Simulation summary

Task: estimate the GGA-PBE result for rhombohedral Rb₄PtPdF₁₂ [No. 166] (P = 3 GPa).
Answer: average electron effective mass 3.71 m₀

Task: estimate the GGA-PBE result for orthorhombic NaGe₃P₃ [No. 26] (-3% (001) biaxial strain).
Answer: average electron effective mass 0.37 m₀

Q: What does PBE+D3 give for tetragonal LiBaGaP₂ [No. 119]?
A: The average electron effective mass is 0.32 m₀.

Task: estimate the GGA-PBEsol result for Sn2ZrTiO6 [P4mm].
Answer: average electron effective mass 0.34 m₀

Q: What does GGA-PBE give for anti-CdCl2-type Cs₂O [No. 166]?
A: The average electron effective mass is 0.44 m₀.

Task: estimate the r²SCAN result for tetragonal Pb₂HfZrO₆ [No. 107].
Answer: average electron effective mass 0.33 m₀

Task: estimate the GGA-PBE result for ZnSnSi2O7 [C2].
Answer: average electron effective mass 0.37 m₀

Task: estimate the TPSS result for trigonal SnSi₅C₆ [No. 156] (-2.4% (0001) biaxial strain).
Answer: average electron effective mass 0.53 m₀

Task: estimate the GGA-PBEsol result for M'-LuTaO₄ [No. 13].
Answer: average electron effective mass 1.85 m₀

Task: estimate the GGA-PBE result for CdZn5S3Se3 [P3m1] (+0.75% shear strain between [1-100] and [11-20]).
Answer: average electron effective mass 0.12 m₀

Q: What does r²SCAN give for ScInAl2O6 [P-3m1]?
A: The average electron effective mass is 0.46 m₀.

Task: estimate the revPBE result for orthorhombic Pb₂ZrSnO₆ [No. 25].
Answer: average electron effective mass 0.47 m₀

Task: estimate the mBJ result for rhombohedral ScBN₂ [No. 160].
Answer: average electron effective mass 1.47 m₀

Q: What does GGA-PBEsol give for Sc2InGaO6 [P-6m2]?
A: The average electron effective mass is 0.39 m₀.

Task: estimate the r²SCAN result for orthorhombic In₃GaP₄ [No. 25] (-1.5% (001) biaxial strain).
Answer: average electron effective mass 0.10 m₀

Q: What does vdW-DF-cx give for Pb3VPO8 [R3m]?
A: The average electron effective mass is 1.03 m₀.